DFT results

crystal  space group  system  functional  remark  surface energy γ [J m⁻²]
triclinic K<sub>2</sub>NaH<sub>2</sub>IO<sub>6</sub>·4H<sub>2</sub>O  P-1  (001) slab  DFT (r2SCAN)  -  0.26
TaCo2B2  I4/mmm  (103) surface, no spin  DFT (r2SCAN)  -  3.18
CaFeSi2O6  C2/c  (11-1) surface  DFT (r2SCAN)  -  1.11
Zr4MnCu  I422  (211) surface  DFT (r2SCAN)  -  1.65
trigonal O1 Ti6  P-31c  (11-23) slab  DFT (r2SCAN)  -  2.23
chalcopyrite CdGeAs<sub>2</sub>  -  (101) slab  r²SCAN+rVV10  -  0.81
tetragonal Ga1 Hf4 Ni1  P4/mcc  (110) slab  DFT (r2SCAN)  -  2.12
half-Heusler TiNiSn  -  (210) slab, no spin  DFT (r2SCAN)  -  2.15
tetragonal Ac1 Ag1 Bi2  P4/nmm  (201) slab  r²SCAN+rVV10  -  0.90
tetragonal Cu2 Si1 Te4 Zn1  I-4  (110) slab  r²SCAN+rVV10  may be polar  0.55
hexagonal Cu1 Ga1 Hf1  P6<sub>3</sub>/mmc  (20-23) slab  DFT (r2SCAN)  -  1.89
triclinic Hf7 O16 Ti1  P1  (010) slab  DFT (r2SCAN)  -  1.36
orthorhombic Dy3 Ga1 S6  Cmc2<sub>1</sub>  (110) slab  r²SCAN+rVV10  -  0.80
monoclinic I1 Sb1  C2/m  (20-1) slab  r²SCAN+rVV10  -  0.18
monoclinic Be2 Mg1 Te3  Cc  (33-1) slab  DFT (r2SCAN)  -  0.38
Ti3Nb2Mo  P21/m  (010) surface  DFT (r2SCAN)  -  2.17
PtAgBi2  P-3m1  (0001) surface  r²SCAN+rVV10  -  0.89
monoclinic As2 Se2 Te1  C2/m  (201) slab  r²SCAN+rVV10  -  0.21
orthorhombic As1 S6 Sb3  Pmc2<sub>1</sub>  (013) slab  r²SCAN+rVV10  -  0.28
tetragonal Co4 Pt3  I4/mmm  (103) slab  DFT (r2SCAN)  -  2.04
rhombohedral Ca3 Mg2 Ni13  R-3m  (11-29) slab  DFT (r2SCAN)  -  1.56
rhombohedral Ni1 Pd1  R-3m  (0001) slab  DFT (r2SCAN)  -  1.78
Tl2HfS3  P21/m  (10-3) surface  DFT (r2SCAN)  -  0.13
tetragonal Cd1 Ge1 In2 N4  I-42m  (103) slab  DFT (r2SCAN)  -  1.56
tetragonal Au4 F5 Li1  I4  (121) slab  r²SCAN+rVV10  perhaps lowered by a distortion  0.29
monoclinic Al3 Mn2 Si2  Cm  (001) slab  DFT (r2SCAN)  -  1.43
ScAuGe  P63mc  (10-11) surface  DFT (r2SCAN)  -  1.37
cubic Fe4 Mn1 Ti1  F-43m  (311) slab  DFT (r2SCAN)  -  2.28
orthorhombic Al1 O6 Y3  Cmc2<sub>1</sub>  (110) slab  DFT (r2SCAN)  -  1.14
NiTeO3  Pnma  (001) surface  r²SCAN+U  -  0.43
orthorhombic CaNbO<sub>3</sub>  -  (012) slab  DFT-PBEsol  -  1.46
orthorhombic Ga4 Pd1 Ru3  Pmmm  (010) slab  DFT (r2SCAN)  -  1.79